Simulation summary

formula & space group & functional & remark & energy of mixing from ZrNiBi and ZrCoBi in the F-43m structure [meV/atom] \\
\hline
Bi₄Ni₃CoZr₄ & P4̄3m & HSE06 & doubtful & -5.098 \\